Relaxed structures from a DFT study of C on O's site next to N on O's site in Al2O3 (R-3c)

They can include metastable forms and reference structures, such as a clean host or a free molecule. Learned potentials proposed many of the starting structures, and made any amorphous part.

A periodic cell (Al76CNO112, net moment 1 μB), relaxed in DD-r2SCAN (32.2% exact exchange):
190
Lattice="4.7188 10.8976 -4.2966 7.0782 -9.5354 -4.2966 -11.797 -1.3622 -4.2966" pbc="T T T"
O -0.717 -1.462 -11.818
O 1.635 0.117 -11.818
O -0.916 1.376 -11.844
Al -0.003 0.014 -10.99
Al 0.031 -2.714 -10.499
Al -2.365 1.361 -10.522
Al 2.354 1.364 -10.503
O 0.932 -4.084 -9.661
O -1.612 -2.821 -9.653
O 3.082 -2.826 -9.669
O -3.992 -1.244 -9.667
O 0.73 -1.246 -9.666
O 5.439 -1.226 -9.674
O -1.448 -0.002 -9.683
O 3.27 0.005 -9.664
O -4.001 1.253 -9.681
O 0.715 1.254 -9.674
O 5.439 1.266 -9.667
O -1.648 2.83 -9.691
O 3.069 2.833 -9.655
O -3.815 4.08 -9.684
O 0.905 4.083 -9.662
O -1.646 5.336 -9.69
O -1.603 -5.322 -9.614
O -3.792 -4.068 -9.647
Al -2.365 6.808 -8.852
Al -4.705 -5.449 -8.836
Al 0.03 -5.441 -8.809
Al -2.356 -1.358 -8.828
Al 2.362 -1.363 -8.826
Al 7.066 -1.299 -8.834
Al -4.729 2.718 -8.833
Al -0.021 2.724 -8.842
Al 4.706 2.729 -8.824
Al -4.705 -8.163 -8.386
Al 2.404 -4.1 -8.365
Al -4.728 -0.004 -8.362
Al 0.003 -0.013 -8.366
Al 4.708 0.013 -8.354
Al 9.447 0.012 -8.356
Al -2.386 4.083 -8.375
Al -4.722 8.181 -8.36
Al -2.344 -4.094 -8.326
Al 2.331 4.076 -8.328
O -0.756 3.963 -7.554
O -3.107 5.571 -7.563
O -0.927 6.831 -7.55
O -0.915 -9.529 -7.511
O -3.082 -8.279 -7.52
O -5.441 -6.703 -7.536
O -0.713 -6.697 -7.492
O -3.27 -5.453 -7.506
O 1.467 -5.445 -7.515
O -5.442 -4.205 -7.529
O -0.709 -4.197 -7.494
O 4.071 -4.22 -7.523
O -3.077 -2.622 -7.511
O 1.659 -2.631 -7.514
O 6.364 -2.549 -7.498
O -5.628 -1.372 -7.525
O -0.909 -1.372 -7.52
O 3.815 -1.365 -7.519
O 8.534 -1.342 -7.505
O -3.094 -0.13 -7.531
O 1.64 -0.122 -7.523
O 6.353 -0.085 -7.522
O -0.75 1.441 -7.547
O -5.447 1.466 -7.525
O 3.984 1.475 -7.513
O 8.713 1.483 -7.529
O -3.297 2.712 -7.547
O 1.417 2.713 -7.503
O 6.154 2.73 -7.518
O -5.44 3.978 -7.518
O 3.979 3.973 -7.507
O 8.715 3.983 -7.547
O -7.774 5.58 -7.502
O -5.623 6.821 -7.517
O -3.088 8.081 -7.526
O 1.586 5.517 -7.444
Al -7.078 -6.814 -6.697
Al -2.36 -6.816 -6.666
Al 2.358 -6.818 -6.694
Al -4.721 -2.731 -6.687
Al 0.016 -2.728 -6.677
Al 4.73 -2.722 -6.682
Al -2.405 1.332 -6.703
Al -7.069 1.353 -6.673
Al 2.344 1.357 -6.672
Al 7.077 1.378 -6.686
Al -4.712 5.447 -6.688
Al -0.104 5.448 -6.685
Al 4.708 5.439 -6.668
Al -2.36 9.553 -6.682
Al 9.492 -2.671 -6.628
Al 2.359 -9.524 -6.215
Al -4.722 -5.457 -6.211
Al -0.008 -5.452 -6.188
Al 4.638 -5.456 -6.18
Al -7.08 -1.364 -6.21
Al -2.359 -1.384 -6.203
Al 2.366 -1.369 -6.207
Al 7.09 -1.343 -6.192
Al -0.078 2.617 -6.232
Al -9.399 2.745 -6.157
Al -4.716 2.726 -6.203
Al 4.703 2.721 -6.198
Al 2.347 6.799 -6.191
Al 7.069 6.806 -6.204
Al -2.388 6.855 -6.239
O -1.748 2.525 -5.452
O -1.503 5.516 -5.476
O 3.084 -8.052 -5.381
O 0.907 -6.813 -5.364
O 5.647 -6.777 -5.437
O 3.051 -5.555 -5.364
O 7.82 -5.549 -5.374
O -8.72 -3.974 -5.384
O -4 -3.989 -5.367
O 0.719 -3.987 -5.356
O 5.47 -4.006 -5.419
O -6.169 -2.727 -5.385
O -1.448 -2.741 -5.362
O 3.285 -2.74 -5.375
O -8.716 -1.47 -5.371
O -4 -1.487 -5.371
O 0.729 -1.499 -5.371
O 5.447 -1.481 -5.364
O -6.359 0.102 -5.368
O -1.647 0.072 -5.374
O 3.096 0.097 -5.37
O -3.845 1.333 -5.38
O 0.916 1.286 -5.386
O 5.63 1.359 -5.373
O -6.343 2.617 -5.356
O 3.071 2.611 -5.358
O -3.973 4.2 -5.378
O 5.432 4.195 -5.368
O 5.434 6.701 -5.366
O 3.077 8.283 -5.365
O 0.916 9.554 -5.375
O -1.652 -5.564 -5.343
O -8.5 1.371 -5.338
O 3.261 5.445 -5.343
O 0.722 6.731 -5.34
C 0.406 3.949 -4.925
Al 4.727 -8.158 -4.559
Al -2.263 4.098 -4.616
Al -2.372 -4.091 -4.522
Al 2.348 -4.081 -4.521
Al -9.434 0.004 -4.534
Al -4.726 -0.011 -4.538
Al -0.008 -0.032 -4.536
Al 4.724 -0.006 -4.532
Al 2.381 4.084 -4.453
Al 4.718 8.179 -4.53
Al 2.344 -6.812 -4.057
Al -4.724 -2.722 -4.068
Al -0.011 -2.745 -4.053
Al 4.719 -2.725 -4.059
Al 2.372 1.34 -4.056
Al -2.361 1.362 -4.078
Al -7.077 1.368 -4.05
Al 4.724 5.459 -4.044
Al 0.172 5.647 -3.944
N -0.552 3.989 -3.717
O 1.626 -5.341 -3.215
O -0.936 -4.106 -3.21
O 3.806 -4.091 -3.238
O -3.093 -2.848 -3.216
O 1.631 -2.844 -3.22
O -0.723 -1.275 -3.22
O 3.995 -1.26 -3.224
O -5.444 -1.249 -3.225
O -3.274 -0.001 -3.227
O 1.45 -0.02 -3.221
O -0.713 1.221 -3.24
O 4.013 1.238 -3.221
O -5.442 1.252 -3.219
O -3.049 2.849 -3.213
O 3.84 4.096 -3.196
O 1.754 2.785 -3.139
O 1.746 5.406 -3.122
Al 0.058 2.716 -2.452
Al -2.36 -1.365 -2.391
Al 2.359 -1.369 -2.386
Al 0.003 0 -1.918
O 0.912 -1.362 -1.073
O -1.635 -0.105 -1.082
O 0.724 1.474 -1.078

A periodic cell (Al76CNO112, charge -1), relaxed in DD-r2SCAN (32.2% exact exchange):
190
Lattice="4.7188 10.8976 -4.2966 7.0782 -9.5354 -4.2966 -11.797 -1.3622 -4.2966" pbc="T T T"
O -0.717 -1.459 -11.818
O 1.635 0.117 -11.817
O -0.916 1.375 -11.845
Al -0.004 0.017 -10.989
Al 0.025 -2.714 -10.502
Al -2.365 1.361 -10.525
Al 2.348 1.369 -10.503
O 0.925 -4.085 -9.664
O -1.612 -2.822 -9.652
O 3.059 -2.813 -9.68
O -3.992 -1.245 -9.664
O 0.724 -1.243 -9.667
O 5.428 -1.204 -9.674
O -1.451 -0.001 -9.682
O 3.263 0.013 -9.664
O -4.002 1.253 -9.68
O 0.711 1.257 -9.674
O 5.438 1.276 -9.67
O -1.653 2.825 -9.7
O 3.07 2.835 -9.659
O -3.819 4.077 -9.688
O 0.905 4.082 -9.664
O -1.652 5.336 -9.702
O -1.603 -5.324 -9.616
O -3.791 -4.065 -9.64
Al -4.703 -5.452 -8.84
Al 0.027 -5.442 -8.812
Al -2.355 -1.359 -8.827
Al 2.357 -1.36 -8.828
Al 7.061 -1.285 -8.831
Al -4.733 2.72 -8.831
Al -0.03 2.73 -8.824
Al 4.703 2.734 -8.824
Al -2.359 6.8 -8.845
Al -4.705 -8.164 -8.401
Al 2.403 -4.098 -8.37
Al -4.724 -0.005 -8.359
Al 0.003 -0.006 -8.363
Al 4.706 0.014 -8.358
Al 9.447 0.015 -8.356
Al -2.39 4.085 -8.379
Al -4.725 8.182 -8.362
Al -2.346 -4.095 -8.33
Al 2.323 4.084 -8.32
O -0.779 3.957 -7.583
O -3.125 5.573 -7.578
O -0.915 -9.527 -7.513
O -3.082 -8.279 -7.52
O -5.44 -6.704 -7.539
O -0.714 -6.697 -7.492
O -3.269 -5.451 -7.504
O 1.462 -5.445 -7.518
O -5.441 -4.205 -7.529
O -0.711 -4.197 -7.495
O 4.044 -4.21 -7.514
O -3.076 -2.621 -7.509
O 1.654 -2.63 -7.516
O 6.369 -2.544 -7.502
O -5.623 -1.375 -7.522
O -0.908 -1.371 -7.52
O 3.814 -1.366 -7.523
O 8.539 -1.324 -7.49
O -3.09 -0.126 -7.529
O 1.642 -0.124 -7.524
O 6.351 -0.077 -7.522
O -0.739 1.442 -7.537
O -5.448 1.463 -7.523
O 3.988 1.472 -7.517
O 8.714 1.487 -7.527
O -3.301 2.712 -7.547
O 1.427 2.706 -7.513
O 6.156 2.731 -7.518
O -5.45 3.975 -7.52
O 3.979 3.971 -7.508
O 8.713 3.983 -7.548
O 1.589 5.531 -7.45
O -7.779 5.58 -7.505
O -5.629 6.821 -7.521
O -0.932 6.814 -7.536
O -3.092 8.09 -7.528
Al -7.075 -6.816 -6.7
Al -2.362 -6.815 -6.663
Al 2.364 -6.811 -6.695
Al -4.718 -2.734 -6.678
Al 0.013 -2.729 -6.676
Al 4.738 -2.725 -6.693
Al -2.388 1.341 -6.704
Al -7.073 1.353 -6.675
Al 2.35 1.355 -6.669
Al 7.078 1.378 -6.684
Al -4.717 5.445 -6.69
Al 4.701 5.44 -6.665
Al -2.361 9.561 -6.681
Al 9.481 -2.677 -6.637
Al -0.113 5.375 -6.583
Al 2.359 -9.518 -6.216
Al -4.723 -5.46 -6.209
Al -0.009 -5.452 -6.191
Al 4.666 -5.455 -6.213
Al -7.077 -1.367 -6.208
Al -2.359 -1.384 -6.2
Al 2.368 -1.374 -6.208
Al 7.093 -1.348 -6.197
Al -0.038 2.642 -6.19
Al -9.404 2.746 -6.177
Al -4.713 2.726 -6.202
Al 4.708 2.717 -6.198
Al 2.327 6.794 -6.183
Al 7.069 6.804 -6.207
Al -2.4 6.875 -6.247
O -1.734 2.528 -5.451
O -1.58 5.564 -5.455
O 3.084 -8.051 -5.38
O 0.909 -6.81 -5.364
O 5.646 -6.782 -5.432
O 3.065 -5.556 -5.371
O 7.825 -5.55 -5.367
O -8.719 -3.973 -5.386
O -4.001 -3.99 -5.367
O 0.722 -3.99 -5.359
O 5.469 -4 -5.416
O -6.169 -2.729 -5.379
O -1.448 -2.744 -5.362
O 3.286 -2.738 -5.374
O -8.715 -1.47 -5.372
O -4 -1.489 -5.37
O 0.729 -1.504 -5.371
O 5.45 -1.48 -5.366
O -6.356 0.1 -5.366
O -1.645 0.07 -5.374
O 3.102 0.083 -5.37
O -3.84 1.334 -5.381
O 0.926 1.267 -5.384
O 5.636 1.356 -5.372
O -6.341 2.616 -5.355
O 3.096 2.579 -5.357
O -3.977 4.201 -5.379
O 5.434 4.192 -5.371
O 5.436 6.701 -5.368
O 3.078 8.288 -5.366
O 0.917 9.573 -5.37
O -1.65 -5.563 -5.344
O -8.495 1.372 -5.336
O 3.266 5.441 -5.345
O 0.721 6.813 -5.336
C 0.483 4.078 -5.081
Al 4.73 -8.154 -4.561
Al -2.24 4.116 -4.618
Al -2.377 -4.096 -4.509
Al 2.355 -4.085 -4.528
Al -9.435 0.008 -4.538
Al -4.72 -0.014 -4.538
Al -0.006 -0.036 -4.536
Al 4.728 -0.01 -4.531
Al 2.33 4.044 -4.482
Al 4.716 8.175 -4.533
Al 2.347 -6.811 -4.062
Al -0.011 -2.749 -4.053
Al 4.723 -2.729 -4.065
Al 2.374 1.334 -4.054
Al -7.076 1.369 -4.052
Al -2.357 1.369 -4.081
Al -4.729 -2.741 -4.049
Al 4.702 5.448 -4.047
Al 0.161 5.632 -4.005
N -0.592 4.011 -3.672
O 1.625 -5.342 -3.219
O -0.933 -4.103 -3.211
O 3.805 -4.094 -3.241
O -3.089 -2.838 -3.222
O 1.633 -2.846 -3.222
O -0.721 -1.278 -3.22
O 4 -1.266 -3.222
O -5.443 -1.248 -3.223
O -3.272 0.002 -3.228
O 1.454 -0.028 -3.22
O -0.71 1.214 -3.242
O 4.018 1.229 -3.218
O -5.44 1.255 -3.219
O -3.056 2.844 -3.217
O 3.835 4.086 -3.199
O 1.764 2.764 -3.119
O 1.735 5.407 -3.121
Al 0.057 2.733 -2.489
Al -2.359 -1.364 -2.39
Al 2.362 -1.374 -2.386
Al 0.006 0.005 -1.918
O 0.912 -1.363 -1.073
O -1.632 -0.102 -1.083
O 0.725 1.47 -1.075

A periodic cell (Al76CNO112, charge +1, net moment 2 μB), relaxed in r2SCAN:
190
Lattice="4.7594 10.9914 -4.332 7.1392 -9.6175 -4.332 -11.8986 -1.3739 -4.332" pbc="T T T"
O -0.724 -1.479 -11.915
O 1.65 0.117 -11.912
O -0.924 1.386 -11.934
Al -0.002 0.008 -11.082
Al 0.023 -2.741 -10.583
Al -2.384 1.371 -10.602
Al 2.378 1.373 -10.585
O 5.488 -1.237 -9.752
O -1.458 -0.004 -9.763
O -4.034 1.263 -9.759
O 0.725 1.264 -9.752
O -1.659 2.858 -9.761
O -3.845 4.117 -9.758
O -1.654 5.38 -9.755
O -1.628 -5.373 -9.712
O -3.83 -4.113 -9.742
O 0.937 -4.12 -9.741
O -1.635 -2.853 -9.741
O 3.11 -2.854 -9.741
O -4.026 -1.256 -9.749
O 0.736 -1.26 -9.745
O 3.3 0.004 -9.741
O 5.488 1.277 -9.748
O 3.092 2.858 -9.731
O 0.911 4.119 -9.737
Al -4.748 -5.497 -8.909
Al 0.024 -5.489 -8.888
Al -2.377 -1.373 -8.906
Al 2.381 -1.373 -8.9
Al 7.126 -1.281 -8.912
Al -4.766 2.741 -8.91
Al -0.015 2.743 -8.934
Al 4.748 2.753 -8.903
Al -2.387 6.872 -8.926
Al -4.748 -8.237 -8.428
Al -2.368 -4.127 -8.4
Al 2.411 -4.129 -8.429
Al -4.767 -0.005 -8.428
Al 0.002 -0.02 -8.436
Al 4.745 0.013 -8.421
Al 9.531 0.011 -8.423
Al -2.402 4.119 -8.434
Al 2.356 4.114 -8.398
Al -4.764 8.249 -8.422
O -0.922 -9.61 -7.571
O -3.108 -8.349 -7.58
O -5.489 -6.761 -7.594
O -0.72 -6.753 -7.557
O -3.3 -5.502 -7.576
O 1.482 -5.492 -7.579
O 4.121 -4.264 -7.589
O -5.49 -4.244 -7.592
O -0.718 -4.236 -7.563
O 1.672 -2.653 -7.573
O -3.106 -2.646 -7.578
O 6.399 -2.564 -7.557
O -5.676 -1.384 -7.588
O -0.918 -1.385 -7.583
O 3.843 -1.376 -7.578
O 8.597 -1.361 -7.58
O -3.119 -0.13 -7.592
O 1.651 -0.121 -7.582
O 6.407 -0.085 -7.585
O -5.49 1.48 -7.584
O -0.758 1.453 -7.616
O 4.02 1.487 -7.574
O 8.789 1.495 -7.593
O -3.32 2.739 -7.604
O 6.209 2.752 -7.58
O -5.483 4.013 -7.58
O -0.745 3.998 -7.576
O 4.014 4.004 -7.569
O 8.792 4.018 -7.607
O -7.85 5.62 -7.57
O -3.121 5.617 -7.605
O -5.675 6.875 -7.578
O -0.942 6.904 -7.613
O -3.117 8.149 -7.583
O 1.429 2.742 -7.546
O 1.597 5.562 -7.504
Al 2.377 -6.874 -6.75
Al -2.429 1.346 -6.76
Al -0.105 5.536 -6.78
Al -7.141 -6.871 -6.748
Al -2.379 -6.873 -6.725
Al -4.761 -2.753 -6.748
Al 0.011 -2.753 -6.735
Al 4.758 -2.741 -6.728
Al 9.56 -2.707 -6.703
Al -7.123 1.36 -6.724
Al 2.377 1.36 -6.729
Al 7.141 1.389 -6.743
Al -4.757 5.497 -6.745
Al 4.751 5.481 -6.729
Al -2.378 9.636 -6.74
Al 2.379 -9.6 -6.268
Al -4.762 -5.501 -6.259
Al -7.14 -1.376 -6.257
Al -2.378 -1.392 -6.256
Al 2.382 -1.383 -6.254
Al -0.065 2.61 -6.324
Al -4.762 2.749 -6.258
Al 4.754 2.741 -6.253
Al -2.413 6.918 -6.28
Al -0.009 -5.499 -6.238
Al 4.661 -5.503 -6.194
Al 7.148 -1.353 -6.237
Al -9.48 2.759 -6.198
Al 2.378 6.859 -6.249
Al 7.128 6.862 -6.25
O 5.699 -6.837 -5.479
O 5.52 -4.048 -5.47
O -1.735 2.568 -5.498
O -1.486 5.569 -5.485
O 3.115 -8.115 -5.431
O 0.914 -6.872 -5.41
O -1.669 -5.611 -5.389
O 3.067 -5.602 -5.403
O 7.879 -5.604 -5.432
O -8.796 -4.013 -5.422
O -4.034 -4.022 -5.412
O 0.722 -4.02 -5.4
O -1.46 -2.76 -5.408
O 3.313 -2.767 -5.419
O -6.22 -2.749 -5.43
O -8.79 -1.486 -5.413
O -4.032 -1.495 -5.417
O 0.734 -1.508 -5.414
O 5.492 -1.497 -5.406
O -6.41 0.105 -5.411
O -1.656 0.084 -5.419
O 3.119 0.098 -5.411
O 0.921 1.313 -5.427
O -8.573 1.379 -5.38
O -3.864 1.359 -5.42
O 5.681 1.37 -5.417
O -6.399 2.64 -5.402
O 3.104 2.626 -5.4
O -4.015 4.238 -5.424
O 5.478 4.23 -5.41
O 3.275 5.474 -5.39
O 0.724 6.784 -5.405
O 5.474 6.754 -5.41
O 3.102 8.352 -5.411
O 0.927 9.642 -5.426
C 0.367 3.934 -4.864
Al -2.332 4.137 -4.661
Al 4.766 -8.234 -4.593
Al -2.391 -4.12 -4.571
Al 2.361 -4.113 -4.553
Al -9.509 -0.002 -4.566
Al -4.762 -0.006 -4.58
Al -0.006 -0.033 -4.572
Al 4.77 -0.007 -4.569
Al 4.756 8.246 -4.569
Al 2.463 4.084 -4.472
Al 2.363 -6.872 -4.085
Al -0.012 -2.768 -4.084
Al -4.763 -2.733 -4.107
Al 4.757 -2.745 -4.081
Al 2.401 1.333 -4.08
Al -7.137 1.381 -4.079
Al -2.373 1.368 -4.108
Al 4.775 5.51 -4.077
Al 0.12 5.754 -4.022
N -0.49 3.975 -3.782
O 3.84 -4.127 -3.262
O -5.489 -1.254 -3.253
O -3.299 0.003 -3.255
O -0.713 1.238 -3.262
O 1.641 -5.388 -3.239
O -0.946 -4.144 -3.237
O -3.12 -2.874 -3.246
O 1.644 -2.87 -3.244
O -0.731 -1.284 -3.246
O 4.028 -1.271 -3.249
O 1.461 -0.023 -3.245
O 4.051 1.248 -3.245
O -5.482 1.269 -3.249
O 1.78 2.798 -3.159
O -3.045 2.891 -3.247
O 3.876 4.134 -3.216
O 1.719 5.435 -3.201
Al -2.383 -1.377 -2.415
Al 2.381 -1.385 -2.403
Al 0.081 2.695 -2.418
Al 0.003 -0.018 -1.926
O 0.921 -1.38 -1.079
O -1.647 -0.108 -1.09
O 0.731 1.477 -1.078

A periodic cell (Al76CNO112, net moment 1 μB), relaxed in r2SCAN:
190
Lattice="4.7594 10.9914 -4.332 7.1392 -9.6175 -4.332 -11.8986 -1.3739 -4.332" pbc="T T T"
O -0.723 -1.474 -11.916
O 1.649 0.118 -11.915
O -0.924 1.388 -11.942
Al -0.003 0.014 -11.083
Al 0.032 -2.737 -10.583
Al -2.386 1.372 -10.607
Al 2.374 1.375 -10.587
O 5.485 -1.237 -9.753
O -1.46 -0.001 -9.763
O -4.036 1.263 -9.761
O 0.721 1.265 -9.754
O -1.663 2.854 -9.772
O -3.848 4.114 -9.764
O -1.661 5.382 -9.771
O -1.616 -5.368 -9.692
O -3.824 -4.102 -9.725
O 0.941 -4.119 -9.74
O 3.108 -2.85 -9.748
O -1.625 -2.846 -9.732
O -4.027 -1.255 -9.746
O 0.737 -1.256 -9.745
O 3.298 0.005 -9.743
O 5.486 1.276 -9.746
O 3.095 2.857 -9.735
O 0.912 4.118 -9.742
Al -4.746 -5.495 -8.91
Al 0.031 -5.488 -8.884
Al -2.376 -1.369 -8.903
Al 2.383 -1.375 -8.901
Al 7.126 -1.31 -8.908
Al -4.77 2.741 -8.908
Al -0.021 2.747 -8.917
Al 4.746 2.752 -8.899
Al -2.385 6.866 -8.927
Al -4.746 -8.233 -8.453
Al -2.364 -4.129 -8.391
Al 2.425 -4.136 -8.432
Al -4.768 -0.004 -8.428
Al 0.003 -0.012 -8.432
Al 4.749 0.012 -8.421
Al 9.528 0.012 -8.423
Al -2.408 4.118 -8.443
Al 2.351 4.112 -8.394
Al -4.763 8.252 -8.427
O -0.923 -9.612 -7.573
O -3.108 -8.35 -7.582
O -5.488 -6.761 -7.599
O -0.719 -6.755 -7.553
O -3.298 -5.5 -7.568
O 1.479 -5.493 -7.577
O 4.107 -4.257 -7.584
O -5.489 -4.241 -7.591
O -0.715 -4.233 -7.555
O 1.674 -2.654 -7.576
O -3.103 -2.644 -7.572
O 6.42 -2.573 -7.559
O -5.676 -1.384 -7.587
O -0.916 -1.383 -7.582
O 3.848 -1.378 -7.58
O 8.608 -1.353 -7.565
O -3.12 -0.131 -7.593
O 1.654 -0.123 -7.585
O 6.408 -0.087 -7.584
O -5.494 1.478 -7.586
O -0.755 1.455 -7.608
O 4.018 1.487 -7.575
O 8.788 1.496 -7.591
O -3.326 2.736 -7.609
O 1.43 2.737 -7.566
O 6.207 2.753 -7.58
O -5.488 4.012 -7.579
O -0.765 3.996 -7.62
O 4.013 4.007 -7.569
O 8.79 4.018 -7.61
O -7.841 5.628 -7.564
O -3.136 5.619 -7.627
O -5.671 6.88 -7.579
O -0.935 6.889 -7.612
O -3.115 8.151 -7.587
O 1.599 5.564 -7.504
Al -7.139 -6.873 -6.755
Al 2.377 -6.877 -6.751
Al -2.424 1.344 -6.761
Al -2.381 -6.875 -6.723
Al -4.762 -2.755 -6.744
Al 0.016 -2.751 -6.734
Al 4.773 -2.746 -6.739
Al 9.575 -2.693 -6.684
Al -7.129 1.365 -6.73
Al 2.364 1.369 -6.729
Al 7.138 1.389 -6.743
Al -4.753 5.493 -6.745
Al -0.106 5.489 -6.738
Al 4.748 5.485 -6.725
Al -2.381 9.635 -6.739
Al 2.379 -9.607 -6.264
Al -4.763 -5.504 -6.26
Al -7.142 -1.376 -6.259
Al -2.379 -1.396 -6.251
Al 2.387 -1.381 -6.256
Al -0.077 2.645 -6.281
Al -4.756 2.749 -6.252
Al -2.409 6.915 -6.29
Al 7.13 6.864 -6.253
Al -0.009 -5.499 -6.236
Al 4.673 -5.502 -6.225
Al 7.152 -1.355 -6.24
Al 4.744 2.744 -6.248
Al -9.479 2.77 -6.206
Al 2.366 6.857 -6.24
O 5.695 -6.834 -5.482
O 5.517 -4.041 -5.464
O -1.762 2.546 -5.497
O -1.521 5.564 -5.523
O 3.11 -8.121 -5.425
O 0.914 -6.872 -5.408
O -1.667 -5.612 -5.387
O 3.075 -5.602 -5.406
O 7.887 -5.596 -5.42
O -8.795 -4.008 -5.428
O -4.034 -4.024 -5.411
O 0.725 -4.021 -5.4
O -6.222 -2.751 -5.429
O -1.46 -2.764 -5.405
O 3.314 -2.763 -5.419
O -8.791 -1.483 -5.415
O -4.035 -1.5 -5.415
O 0.735 -1.511 -5.415
O 5.494 -1.494 -5.409
O -6.414 0.103 -5.412
O -1.661 0.073 -5.418
O 3.122 0.098 -5.414
O -3.878 1.345 -5.423
O 0.924 1.3 -5.43
O -8.573 1.383 -5.382
O 5.679 1.37 -5.417
O -6.397 2.639 -5.4
O 3.098 2.632 -5.403
O -4.007 4.236 -5.422
O 5.479 4.231 -5.412
O 3.29 5.492 -5.387
O 0.728 6.789 -5.383
O 5.481 6.759 -5.41
O 3.103 8.355 -5.41
O 0.924 9.636 -5.419
C 0.419 3.989 -4.976
Al -2.28 4.133 -4.654
Al 4.768 -8.228 -4.599
Al -2.392 -4.125 -4.561
Al 2.367 -4.115 -4.559
Al -9.516 0.004 -4.574
Al -4.767 -0.012 -4.578
Al -0.008 -0.031 -4.576
Al 4.765 -0.006 -4.571
Al 4.758 8.249 -4.57
Al 2.399 4.117 -4.494
Al 2.363 -6.871 -4.088
Al -0.012 -2.768 -4.084
Al -4.766 -2.747 -4.098
Al 4.759 -2.748 -4.09
Al -7.139 1.38 -4.081
Al -2.382 1.373 -4.11
Al 2.393 1.351 -4.087
Al 4.764 5.505 -4.075
Al 0.179 5.693 -3.975
N -0.555 4.024 -3.754
O 3.838 -4.127 -3.265
O -5.491 -1.26 -3.251
O 4.029 -1.271 -3.251
O -3.303 -0.001 -3.253
O -0.719 1.233 -3.267
O 1.64 -5.387 -3.241
O -0.945 -4.141 -3.237
O -3.119 -2.873 -3.243
O 1.645 -2.868 -3.247
O -0.73 -1.285 -3.246
O 1.462 -0.019 -3.248
O 4.047 1.249 -3.247
O -5.489 1.262 -3.245
O 1.768 2.808 -3.164
O -3.074 2.874 -3.239
O 3.873 4.13 -3.222
O 1.763 5.453 -3.145
Al 0.057 2.743 -2.476
Al -2.381 -1.377 -2.412
Al 2.378 -1.381 -2.407
Al 0.003 0.001 -1.931
O 0.92 -1.373 -1.082
O -1.649 -0.105 -1.091
O 0.73 1.488 -1.087
